Calculated properties

We ran RPBE on r2SCAN+rVV10 geometries on one In atom on free-standing monolayer 1H-WSe2 with two neighbouring empty Se columns (remark: the same calculation in r2SCAN+rVV10 missed its lab check; the highest hop lies on one face, not in the crossing) and found that its energy relative to the free atom (at the transition state for passing through) is -0.68 eV and its energy relative to an adatom on the pristine sheet (at the transition state for passing through) is -0.58 eV. When AlMe3 adsorbed on amorphous SiO2 with 4.1 Si-CH3 per nm² (associative (non-dissociative) adsorption at 0.69 nm⁻²) is calculated with r2SCAN+rVV10 (remark: one small patch, and a learned potential made the glass; at best metastable, as a reacted form is lower in r2SCAN+rVV10), the deformation energy of the surface is 0.11 eV, the deformation energy of the adsorbate is 0.25 eV, the interaction energy of the deformed adsorbate and surface is -1.17 eV and the nonlocal dispersion term of the adsorption energy is -0.30 eV. When Ni2NbAl (Fm-3m) is calculated with r²SCAN (remark: not checked against measurements; the lattice has imaginary phonons at 295 K in one or more functionals), the product ρλ of resistivity and mean free path (constant mean free path) is 12.6 ×10⁻¹⁶ Ω m². We ran PBEsol on HSE06 geometries on a manganese-on-silicon substitution (Mn_Si) in beta-Si₃N₄ (charge -1, spin 2, about Cs symmetry, nucleus: N with 2 Si at 1.69 to 1.70 Å and 1 Mn at 1.85 Å, 1.85 Å from the atom with the most spin) and found that its isotropic ¹⁴N hyperfine coupling a is -3.12 MHz, its axial ¹⁴N hyperfine coupling b (A∥ = a + 2b) is -0.81 MHz, its quadrupole coupling eQVzz/h of ¹⁴N is -2.03 MHz and its net spin on the atom (in its Voronoi cell) is 0.041 electrons. We ran TASK on r2SCAN+rVV10 geometries on a shorted capacitor of wurtzite AlN (0001) between Rh(110) electrodes (8 cation planes thick, fcc Rh strained to fit the film, abrupt single-domain model) (remark: the same calculation in r2SCAN+rVV10 missed its lab check; includes any change in the interface's bonding) and found that its change in the electron barrier on polarization switching (pointing away from the electrode minus toward it) is 1.12 eV. When the etch step (*Ge)(*GeCl)(*Si)SiCl + HCl(g) → (*GeCl)(*Si)SiCl2 + *GeH (HCl breaking the Si-Ge back bond) on (100)-(2×1) Si₀.₅Ge₀.₅ with one Cl on each dimer atom (A = 1.22 nm² per surface cell) is calculated with r2SCAN+rVV10 (remark: one random arrangement of the alloy), the length of the new Si-Cl bond in the product is 2.05 Å and the length of the new Ge-H bond in the product is 1.54 Å. When the reaction Zn(C2H5)* + RuOF4* → Zn(C2H5)F* + RuOF3* on Ru(0001) is calculated with r2SCAN+rVV10//rev-vdW-DF2 (remark: the same calculation in rev-vdW-DF2 missed its lab check; a lower minimum lies just before the saddle), the activation barrier from the separately adsorbed reactants is 0.17 eV. When interstitial oxygen neighboring a substitutional platinum dopant (Oᵢ–Pt_Si) in Si (Q = -1, S = 1/2, point group ~Cs) is calculated with HSE06 (remark: sensitive to the k-mesh), the net spin on all the O atoms is 0.00 electrons, the net spin on all the Pt atoms is 0.21 electrons and the net spin on all the Si atoms is 0.78 electrons. We ran PBEsol on HSE06 geometries on a nitrogen-on-oxygen substitution (N_O) in ZnO (charge +1, spin 1, about C1 symmetry, nucleus: Zn with 3 O at 1.92 Å and 1 N at 2.19 Å, 2.19 Å from the atom with the most spin, mean of 2 alike) (remark: this charge is never the stable one) and found that its quadrupole coupling eQVzz/h of ⁶⁷Zn is 38.9 MHz and its net spin on the atom (in its Voronoi cell) is 0.061 electrons. When gaseous RhCp(CO)(N2) (name: carbonyl(cyclopentadienyl)(dinitrogen)rhodium) is calculated with binary-encounter-Bethe (BEB) theory on Hartree-Fock orbitals with an ωB97M-V threshold (remark: not checked against measurements; Hartree-Fock's electronic state may differ from DFT's), the electron-impact ionization rate coefficient (Maxwellian electrons, kT = 2 eV) is 9.7e-16 m³/s, the electron-impact ionization rate coefficient (Maxwellian electrons, kT = 3 eV) is 5.6e-15 m³/s, the electron-impact ionization rate coefficient (Maxwellian electrons, kT = 5 eV) is 2.9e-14 m³/s and the electron-impact ionization rate coefficient (Maxwellian electrons, kT = 10 eV) is 1.4e-13 m³/s. When an O atom (bonded to 2 Ga and 1 Zn; 3.30 Å from the defect) at interstitial H (charge +1; as a hydroxyl; nearest metals Ga at 2.4 Å, Zn at 2.4 Å, Zn at 2.6 Å, Ga at 3.2 Å and Zn at 3.4 Å) in amorphous phase of In-Ga-Zn-O with 1:3:6 cation stoichiometry is calculated with r²SCAN (remark: not checked against measurements; a learned potential made the glass; without the cell's charged background, about 0.2 eV higher per unit of positive charge; with the core hole its sign may differ), the initial-state O 1s binding-energy shift (relative to its element's mean in the defect-free film) is 0.04 eV and the initial-state O 1s binding-energy shift (relative to the same atom without the defect) is 0.05 eV. We ran r2SCAN with HSE06 band edges on an oxygen-on-sulfur substitution (O_S) in hawleyite (CdS) and found that its only stable charge is 0.00 e. We ran r2SCAN+rVV10 on MgCp2 adsorbed on hydroxylated bixbyite Y2O3(111), with 3.1 bridging OH per nm² (coverage 0.52 per nm², intact) (remark: partly dissociated, with a bond stretched by over 18%) and found that its shortest bond from adsorbate C to surface Y is 2.99 Å, its shortest bond from adsorbate Mg to surface O is 1.91 Å, its largest change in Mg-C bond length on adsorption is 1.882 Å and its largest change in C-C bond length on adsorption is -0.013 Å. We ran r2SCAN+rVV10//rev-vdW-DF2 on the reaction HBr* → Br* + H* on N-terminated ε-TaN(10-11) (remark: the same calculation in rev-vdW-DF2 missed its lab check; the saddle is mainly another motion than the bond's breaking) and found that its activation barrier from the adsorbed reactant is 0.11 eV and its energy of the transition state relative to the gas-phase reactant is -0.82 eV. We ran optB88-vdW//rev-vdW-DF2 on SiH₃Cl(ads) → SiH₂Cl(ads) + H(ads) on Si-terminated PtSi(011) (axes b < a < c) (remark: the same calculation in rev-vdW-DF2 missed its lab check) and found that its activation barrier from the adsorbed reactant is 0.40 eV and its energy of the transition state relative to the gas-phase reactant is 0.00 eV. We ran r2SCAN+rVV10 on an N(Si)2 dangling-bond defect near the interfaces of Si₃N₄ with the polar faces of GaN (1.8 Å into the amorphous Si3N4 from interface 2, the N face, (000-1), of GaN against Si3N4, total charge 0, reaction: among the atoms of N• + H2, a step that breaks N-H and N-H and forms N-H) (remark: one path at one site in one model; the products have a lower arrangement; not checked against measurements) and found that its energy of the final state relative to the neutral dangling bond alone and H2 in the gas is -0.12 eV. When CN(ads) → C(ads) + N(ads) on Ni(111) is calculated with rev-vdW-DF2 (remark: not checked against measurements), the reaction energy (each species adsorbed separately) is 0.42 eV. When an S vacancy near the interface of amorphous Al2O3 on monolayer MoS2 (1.5 Å into the monolayer MoS2 from interface 2, at a site bonded to 3 Mo, Fermi level at the VBM of monolayer MoS2, against orthorhombic S8) is calculated with HSE06+D3(BJ) (remark: one site in one model; a nearby site is lower; a lower state of another sort isn't counted; a broken-symmetry spin state; not checked against measurements), the formation energy (charge -1) is 4.92 eV. When gaseous IrHCpCl(CO) is calculated with ωB97X-D3(BJ), the dipole moment is 5.84 D. When the reaction Ti(CH3)(NH3)Cp2* → Ti(CH3)(NH2)Cp2* + H* on N/Ti-terminated TiN(100) is calculated with optB88-vdW//rev-vdW-DF2 (remark: this method puts whole depositions too far uphill), the reaction energy (each species adsorbed separately) is -0.32 eV. When bis(ethylbenzene)molybdenum adsorbed on a full inhibitor layer of (dimethylamino)trimethylsilane (bound by SiMe3(NMe2) + H* → SiC3H9* + C2H7N; 2.7 per nm²) on amorphous Al2O3 with 7.2 OH per nm² (1.11 nm² cell, gas at 10 Pa) is calculated with transition-state theory on r2SCAN+rVV10 (remark: not checked against measurements; crowded by its periodic images; one patch of a glass that a learned potential made; the slab has a lower form; with estimated vibrations), the log10 of the equilibrium fractional coverage by the intact molecule, ignoring reactions (250 °C) is -7.4. We ran r2SCAN on HSE06 geometries on a zinc divacancy (V_Zn–V_Zn) in InGaZnO₄ (P2/m, monoclinic) (Ga and Zn ordered in rows, charge -1, spin 1/2, about C1 symmetry, nucleus: In with 6 O at 2.08 to 2.27 Å, 2.27 Å from the atom with the most spin) and found that its quadrupole coupling eQVzz/h of ¹¹⁵In is -196 MHz and its net spin on the atom (in its Voronoi cell) is 0.001 electrons. We ran detailed balance with unit sticking on rev-vdW-DF2 on SiH₃Br(ads) on TiSi₂(021) (C49 structure, Si termination, a < c < b) (remark: this method missed its lab check on binding energies; some starts fell apart, so it may be short-lived) and found that its log10 of the desorption rate constant in s⁻¹ (200 °C) is 13.0, its log10 of the desorption rate constant in s⁻¹ (300 °C) is 13.4 and its log10 of the desorption rate constant in s⁻¹ (400 °C) is 13.8. When the gas-phase dissociative ionization e⁻ + GaCl2(NEt2) → GaCl(NEt2)⁺ + Cl + 2 e⁻ is calculated with ωB97M-V//ωB97X-D3(BJ) (remark: not checked against measurements), the thermochemical threshold energy at 0 K is 11.04 eV. We ran one-shot HSE06 on r2SCAN+rVV10 orbitals and geometries on a free-standing Hf₀.₅Zr₀.₅O₂ slab (parent phase: monoclinic P21/c, orientation: (1̄01), cation layers: 8) (alternating Hf and Zr planes, 1 O per surface per 35 Å² cell replaced by 2 Cl each) (remark: not checked against measurements; the k-mesh can miss a band edge) and found that its electron affinity (from the bulk band edge, mean of both faces) is 4.28 eV. We ran HSE06 on an Al atom (bonded to 4 O at 1.72 to 1.78 Å; 3.4 Å from the defect's centre; 0.9 Å into the amorphous InGaZnO4 from the interface) at an O vacancy with added 2 F (charge 0; 0.5 Å into the amorphous Al2O3 from the interface) in a stack of amorphous Al2O3 on amorphous InGaZnO4 (remark: one small model of the interface; includes a wider rearrangement of the stack; atoms move off their sites) and found that its intrinsic-atomic-orbital (IAO) charge of Al (ground state) is 1.24 e. We ran optB88-vdW//r2SCAN+rVV10 on the reaction Hf(NMe2)4 → Hf(NMe2)3* + NMe2* (Hf(NMe2)4 = tetrakis(dimethylamido)hafnium) at a full inhibitor layer of pyridine (bound by pyridine → C5H4N* + ½ H2; 4.6 per nm²) on bare Mo(110) surface (slab cell with a surface area of 1.54 nm²) (remark: not checked against measurements) and found that its reaction energy (from the separated reactants to the adsorbed products) is 1.00 eV. We ran r2SCAN+rVV10 on a β-Ga₂O₃(001) slab in vacuum (6 cation layers, bulk space group C2/m) (planes indexed in a 12.2 × 3.0 × 5.8 Å lattice, strained by +2% along both in-plane axes, bare surfaces) (remark: not checked against measurements) and found that its mean bond length of O bound to 2 cations (at the surface) is 1.76 Å, its mean Bader charge of O bound to 2 cations (at the surface) is -1.22 e, its mean bond length of O bound to 3 cations (at the surface) is 1.93 Å and its mean Bader charge of O bound to 3 cations (at the surface) is -1.27 e. We ran CCSD(T)//ωB97X-D3(BJ) on the gas-phase dissociative electron attachment e⁻ + SnCl(OH)2 → SnCl(OH) + OH⁻ (remark: not checked against measurements) and found that its thermochemical threshold energy at 0 K is -0.02 eV. We ran ωB97M-V//ωB97X-D3(BJ) on the reaction InBr₃(C₂H₄)(g) + e⁻ → InBr₂(C₂H₄)⁻(g) + Br(g) (remark: not checked against measurements) and found that its thermochemical threshold energy at 0 K is 0.17 eV. When Lu-substituted polar orthorhombic HfO₂ with Lu on 18.8% of cation sites and 4.69% of the O sites vacant to compensate it (at zero stress, single quasirandom Hf₂₆Lu₆O₆₁ supercell without domain walls, tensor axes: 1 long axis, 3 along P (P = 0 in fluorite)) is calculated with r²SCAN (remark: not checked against measurements; the polar phase is strongly distorted; a more distorted form of the stress-free polar phase is lower), the elastic constant C44 is 64 GPa, the elastic constant C55 is 58 GPa and the elastic constant C66 is 86 GPa. We ran r2SCAN+rVV10 on ZnO (wurtzite), Ca content 8.33% of cation sites ((0001) thin film under -1% biaxial strain, one quasirandom Zn₄₄Ca₄O₄₈ supercell) (remark: not checked against measurements) and found that its lattice constant a is 3.238 Å and its lattice constant c is 5.270 Å.